Computed values

Within LAK on r2SCAN geometries, an O atom (bonded to 2 In and 1 Ga at 1.80 to 2.29 Å) in amorphous InGaZnO4 of low density (4.75 g/cm³) (defect-free, quenched sample 6) (remark: such values missed their lab check; a learned potential made the glass) is found to have a quadrupole coupling C_Q of ¹⁷O of -4.77 MHz.